Simulation summary

formula; symmetry; system; functional; calculated lowest direct bandgap [eV]
silver chloride; -; thin (001)-oriented layer, ≈11 Å thick, Ag → Li substitution at the outermost Ag sites; LDA (VWN); 3.190
CdZn2Se3; P63mc; -; HSE06@PBE; 1.784